Simulation summary

At the r2SCAN+rVV10 level, La4BiAs2P [P2/m] shows a field gradient Vzz (Bi) of 2.49 ×10²¹ V/m², a field gradient's asymmetry (Bi) of 0.72, a quadrupole coupling size (Bi) of 25.4 MHz, a highest NQR line (Bi) of 4.05 MHz, a field gradient Vzz (P) of 0.23 ×10²¹ V/m² and a field gradient's asymmetry (P) of 0.64.
According to r2SCAN+rVV10, C14H14Cu2I2N4 [#15] has a bulk over shear modulus of 2.56, a longitudinal sound speed of 2.97 km/s, a transverse sound speed of 1.51 km/s, a mean sound speed of 1.69 km/s, a Debye temperature of 222 K and a minimum lattice thermal conductivity of 0.65 W/(m K).
At the r2SCAN+U level, Ba4FeRe2O12 [#12] shows an electron mass (along a) of 1.2 m_e, an electron mass (along b) of 2.2 m_e and an electron mass (normal to the ab plane) of 14 m_e.
At the r²SCAN level, RbPbGaF6 [P312] shows a volume of 19.2 Å³/atom.
At the r²SCAN level, Zr3PdCu2Al3 [#189] shows a permittivity at 633 nm (ε1) of 0.41 and a permittivity at 633 nm (ε2) of 20.
At the r2SCAN+rVV10 level, Ba5As2OS [#36] shows an electrons per atom (filled shells, O 2p) of 5.3, a band centre from the valence band top (filled shells, O 2p) of -3.03 eV, an electrons per atom (filled shells, S 3p) of 5.3 and a band centre from the valence band top (filled shells, S 3p) of -2.86 eV.
According to r²SCAN, RbTaWO6 [#74] has an electron density of states mass of 2.1 m_e, an effective density of conduction states at 300 K of 7.5e+19 per cm³, a distance to the next conduction band of 0.05 eV, a hole mass of 2.2 m_e, a hole density of states mass of 6.2 m_e and an effective density of valence states at 300 K of 3.9e+20 per cm³.
At the r2SCAN+rVV10 level, K3AsSe3 [#198] shows a mean Bader basin volume (K) of 22.3 Å³, a mean Bader basin volume (As) of 28.0 Å³ and a mean Bader basin volume (Se) of 42.9 Å³.